Computed values

Within HSE06-D3(BJ)//r²SCAN+rVV10 with a ωB97M-V cluster correction, the reaction Zr-O-H* + SiH3(NiPr2) → Zr-O-SiH3* + HNiPr2 (next cycle's ligand exchange; following O-H* + ZrCl4 → O-ZrCl3* + HCl and then O-ZrCl3* + H2O → O-ZrCl2(OH)* + HCl and then O-ZrCl2(OH)* + H2O → O-ZrCl(OH)2* + HCl and then O-ZrCl(OH)2* + H2O → O-Zr(OH)3* + HCl; the grafted Zr is bonded to one O and one OH of the surface) on OH-terminated α-cristobalite SiO2(101) with 4.9 OH nm⁻² as single silanols (slab area 1.63 nm² per cell) (remark: not checked against measurements) is found to have an adsorption energy before reaction (negative if bound) of -0.95 eV and a reaction energy (from the separated reactants to the separated products) of -0.82 eV.

Within rev-vdW-DF2//r²SCAN+rVV10, the etch step (*Si)2(*SiCl)SiCl + H(g) → (*Si)(*SiCl)SiHCl + *Si• (H• breaking the Si-Si back bond) on (2×1) Si(100) with Cl on every dimer atom, one each (1.18 nm^2 surface supercell) (remark: not checked against measurements) is found to have an adsorption energy before reaction (negative if bound) of -0.07 eV and a reaction energy (from the separated reactants to the product) of -0.98 eV.

The etch step (*Ge)(*Si)(*SiH)Ge(OH) + H2O(g) → (*Si)(*SiH)Ge(OH)2 + *GeH (H2O breaking the Ge-Ge back bond) on hydrogen-passivated Si0.5Ge0.5(100)-2×1 surface with a single H bonded to every dimer atom (bond cleavage at the Ge initially bound to O (1.81 Å), Si (2.40 Å), Si (2.47 Å) and Ge (2.45 Å), the broken bond being 2.45 Å long, 1.22 nm² cell) was studied in RPBE//r²SCAN+rVV10 (remark: not checked against measurements; one random arrangement of the alloy), where its adsorption energy before reaction (negative if bound) equals -0.07 eV and its reaction energy (from the separated reactants to the product) equals 1.01 eV.

The reaction NH2N(CH3)2(g) → NH2* + N(CH3)2* (dissociative adsorption; NH2 goes to the N rest atom and N(CH3)2 to the Ga adatom) at an adatom and the nearest rest atom (bare Ga and bare N) on GaN (000-1) surface, 2×2, Ga adatoms, otherwise adsorbate-free (periodic surface cell, 1.05 nm²) was studied in RPBE//r²SCAN+rVV10 (remark: not checked against measurements), where its adsorption energy before reaction (negative if bound) equals -1.05 eV and its reaction energy (from the separated reactants to the product) equals -1.74 eV.

The reaction Ge-H* + Si2Cl6 → Ge-Si(SiCl3)Cl2* + HCl (ligand exchange on a hydrogen-ended surface; SiCl3 = trichlorosilyl) on dimerized Ge(100)-(2×1), θ(H) = 1 ML, one H on every dimer atom (periodic surface cell, 1.28 nm²) was studied in RPBE//r²SCAN+rVV10 (remark: not checked against measurements), where its adsorption energy before reaction (negative if bound) equals 0.64 eV, its reaction energy (from the separated reactants to the separated products) equals 0.91 eV, its reaction energy (from the separated reactants to the separated products, at the best site found) equals 0.79 eV, its reaction energy (from the separated reactants to the adsorbed products, before desorption) equals 1.43 eV and its desorption energy of the gaseous product equals -0.53 eV.

The reaction O-H* + Si2Cl6 → O-Si(SiCl3)Cl2* + HCl (first ligand exchange; SiCl3 = trichlorosilyl) on hydroxylated α-phase Al2O3(0001) at 5.1 terminal plus 5.1 bridging OH per nm² (slab area 1.37 nm² per cell) was studied in r²SCAN+rVV10 (remark: not checked against measurements), where its adsorption energy before reaction (negative if bound) equals -0.59 eV, its reaction energy (from the separated reactants to the separated products) equals -0.81 eV, its reaction energy (from the separated reactants to the separated products, at the best site found) equals -0.90 eV, its reaction energy (from the separated reactants to the adsorbed products, before desorption) equals -1.11 eV and its desorption energy of the gaseous product equals 0.30 eV.

The reaction N-H* + [Cu(iPr-amd)]2 → N-Cu2(iPr-amd)* + HiPr-amd (first ligand exchange; iPr-amd = N,N'-diisopropylacetamidinato) on β-phase Si3N4(0001) at coverages of 6.0 NH2 nm⁻² and 6.0 NH nm⁻² (slab area 1.50 nm² per cell) was studied in r²SCAN+rVV10 (remark: not checked against measurements), where its adsorption energy before reaction (negative if bound) equals -1.34 eV, its reaction energy (from the separated reactants to the separated products) equals 0.45 eV, its reaction energy (from the separated reactants to the separated products, at the best site found) equals 0.06 eV, its reaction energy (from the separated reactants to the adsorbed products, before desorption) equals -0.68 eV and its desorption energy of the gaseous product equals 1.13 eV.

Within rev-vdW-DF2//r²SCAN+rVV10, the reaction O-H* + GeCl4 → O-GeCl3* + HCl (first ligand exchange) on hydroxylated monoclinic HfO2(-111), with 2.3 terminal OH and 2.3 bridging OH per nm² (slab area 1.31 nm² per cell) (remark: not checked against measurements) is found to have an adsorption energy before reaction (negative if bound) of -1.16 eV and a reaction energy (from the separated reactants to the separated products, at the best site found) of -0.64 eV.